Within r²SCAN, W2Sc3Si4 (Pnma) is found to have a total magnetic moment per atom of 0.00 Bohr magnetons per atom. Within r²SCAN, SmGaO3 (R-3c) (remark: 4f moments left out) is found to have a total magnetic moment per atom of 0.00 Bohr magnetons per atom. Within r²SCAN, PtTiSi (F-43m) is found to have a total magnetic moment per atom of 0.00 Bohr magnetons per atom. Within r2SCAN+rVV10, Bi2K (P4/nmm) is found to have a total magnetic moment per atom of 0.00 Bohr magnetons per atom. PtRhSb2 (Pmma) was studied in OFR2, where its total magnetic moment per atom equals 0.00 Bohr magnetons per atom. Pb2GeO4 (P42/mbc) was studied in r²SCAN, where its total magnetic moment per atom equals 0.00 Bohr magnetons per atom. Within r²SCAN, Ca3Sr2C3P2 (Pnma) is found to have a total magnetic moment per atom of 0.00 Bohr magnetons per atom. Within r²SCAN, HgZn3Ga2Al2As4S4 (P1) is found to have a total magnetic moment per atom of 0.00 Bohr magnetons per atom. PtNi2Co3 (C2) was studied in r²SCAN, where its total magnetic moment per atom equals 1.25 Bohr magnetons per atom. Within r2SCAN+rVV10, kyanite (Al2SiO5) is found to have a total magnetic moment per atom of 0.00 Bohr magnetons per atom. Within PBEsol, Co2UB2 (I4/mmm) is found to have a total magnetic moment per atom of 0.00 Bohr magnetons per atom. Within r²SCAN, NiFeB2 (Pmmn) is found to have a total magnetic moment per atom of 0.00 Bohr magnetons per atom. BaGa4O7 (C2/c) was studied in r²SCAN, where its total magnetic moment per atom equals 0.00 Bohr magnetons per atom. AuGeP (R3m) was studied in r²SCAN, where its total magnetic moment per atom equals 0.00 Bohr magnetons per atom. InAg5Te4 (P-42m) was studied in r2SCAN+rVV10, where its total magnetic moment per atom equals 0.00 Bohr magnetons per atom. Within r2SCAN+D4, GaSCl (P3c1) is found to have a total magnetic moment per atom of 0.00 Bohr magnetons per atom. BeNi4Ta (R3m) was studied in r²SCAN, where its total magnetic moment per atom equals 0.00 Bohr magnetons per atom. Within PBEsol, anatase-type ZrO2 (I4_1/amd) is found to have a total magnetic moment per atom of 0.00 Bohr magnetons per atom. Within revTPSS, In8Ge7O24(CO4) (Cm) is found to have a total magnetic moment per atom of 0.00 Bohr magnetons per atom. Ta3ScO9 (Pmc2_1) was studied in r²SCAN, where its total magnetic moment per atom equals 0.00 Bohr magnetons per atom. Pd4Tc26Ti28Ba (P4/mmm) was studied in r²SCAN, where its total magnetic moment per atom equals 0.00 Bohr magnetons per atom. Within r²SCAN, HgLiBO3 (C2/c) is found to have a total magnetic moment per atom of 0.00 Bohr magnetons per atom. PdY2 (I4/mmm) was studied in r²SCAN (remark: the magnetic order is undecided), where its total magnetic moment per atom equals 0.38 Bohr magnetons per atom. Within r²SCAN, Sc3CO2 (P-3m1) is found to have a total magnetic moment per atom of 0.00 Bohr magnetons per atom.